crystal & case & functional & remark & Ead (negative values indicate attraction to the surface) [eV] \\
\hline
GaEt3 adsorbed on bare monoclinic ZrO2(-111) & coverage 0.75 × 10¹⁴ cm⁻², molecular state & HSE06-D3//r²SCAN+rVV10 & not checked against measurements & -2.00 \\